DFT results

According to DFT-LDA, rhombohedral Co₃NiSi₄ [R3] has a density of states within about 0.2 eV of the Fermi energy of 0.385 states/eV per atom.

At the DFT (PBEsol) level, rhombohedral RuCoSi₄ [R-3m] (at 10 gigapascals) (remark: doubtful: the average over energy may be far from the value at the Fermi level itself, and can even change the other way) shows a density of states within about 0.2 eV of the Fermi energy of 0.335 states/eV per atom.